Computed values

gaseous TeMe(OtBu) (name: (tert-butoxo)(methyl)tellurium) was studied in ωB97X-D3(BJ), where its Hirshfeld charge on the Te atom equals 0.19 e, its Hirshfeld charge on the methyl ligand equals -0.02 e and its Hirshfeld charge on the tert-butoxo ligand equals -0.17 e.